AlCoFe in P3m1, neutral iron-site vacancy (8-fold site), 36-site supercell; r²SCAN+rVV10; D(E) averaged from about 0.4 eV below to about 0.4 eV above EF 0.520 states/eV per atom; spin polarisation in the vicinity of the Fermi level -31.62 %; largest local magnetic moment (spin contribution) 2.954 Bohr magnetons
SnGa₄Pd₃Ba₂ in C222, zinc replacing gallium (site 1 of 3), 1 of 12 replaced; r²SCAN+SOC (remark: doubtful: a reported test of magnetic order or of stability may not show what is said of it); D(E) averaged from about 0.4 eV below to about 0.4 eV above EF 0.484 states/eV per atom
Zr2FePd9 in P4/mmm; PBEsol; D(E) averaged from about 0.4 eV below to about 0.4 eV above EF 0.495 states/eV per atom; spin polarisation in the vicinity of the Fermi level -33.29 %; largest local magnetic moment (spin contribution) 3.450 Bohr magnetons
CuCaAs in I4₁md; SOGGA; D(E) averaged from about 0.4 eV below to about 0.4 eV above EF 0.310 states/eV per atom
AgFr₂F₆ in Fm3̄m, zinc replacing silver, 1 of 4 replaced; HSE06 (remark: doubtful: a missing or small moment may come from starting with too little spin, or none); D(E) averaged from about 0.4 eV below to about 0.4 eV above EF 0.313 states/eV per atom
Sn₂AuCo in P3̄m1, copper replacing gold, with 16.7% copper; HSE06; D(E) averaged from about 0.4 eV below to about 0.4 eV above EF 0.400 states/eV per atom
IrCaO₃ in P6₃22, rhodium replacing iridium, 1 of 6 replaced; r2SCAN; D(E) averaged from about 0.4 eV below to about 0.4 eV above EF 0.397 states/eV per atom
SnInNi₃S₂ in R3̄m, neutral indium-site vacancy, 28-site supercell; optB88-vdW; D(E) averaged from about 0.4 eV below to about 0.4 eV above EF 0.487 states/eV per atom
Zn₃Cu₃Au₂ in Pmmm; BEEF-vdW; D(E) averaged from about 0.4 eV below to about 0.4 eV above EF 0.267 states/eV per atom
Ni8In2P in P4/mmm, Se substituting for P, 1 in 4; AM05; D(E) averaged from about 0.4 eV below to about 0.4 eV above EF 0.835 states/eV per atom
Fe₉HfSc₂ in R3̄m, neutral iron-site vacancy (site 2 of 3), 36-site supercell; r2SCAN; D(E) averaged from about 0.4 eV below to about 0.4 eV above EF 0.626 states/eV per atom; spin polarisation in the vicinity of the Fermi level -20.98 %; total spin magnetic moment of the cell 50.01 Bohr magnetons; largest local magnetic moment (spin contribution) 2.408 Bohr magnetons
Al₃Ta₅ in Cmmm; HSE12; D(E) averaged from about 0.4 eV below to about 0.4 eV above EF 0.373 states/eV per atom
BaSrSn2Zn2Sb4 in Cm; PBEsol; D(E) averaged from about 0.4 eV below to about 0.4 eV above EF 0.201 states/eV per atom; BaSnZnSb₂–SrSnZnSb₂ mixing energy (Cmc21 endmembers as reference) 3.281 meV/atom
Mo₂TiSi₂Ge₄ in C2; r²SCAN-L; D(E) averaged from about 0.4 eV below to about 0.4 eV above EF 0.389 states/eV per atom
Ga₆N₃P₂As in Pm, neutral lithium interstitial defect, 24-site supercell; HSE06; D(E) averaged from about 0.4 eV below to about 0.4 eV above EF 0.109 states/eV per atom
FeNa₂Br₄ in Cmmm; PBEsol; D(E) averaged from about 0.4 eV below to about 0.4 eV above EF 0.469 states/eV per atom; spin polarisation in the vicinity of the Fermi level -99.98 %; polycrystalline shear modulus in the Voigt-Reuss-Hill approximation 10.03 GPa; Young's modulus (Voigt–Reuss–Hill average) 25.14 GPa; largest local magnetic moment (spin contribution) 3.516 Bohr magnetons; VRH Poisson's ratio 0.253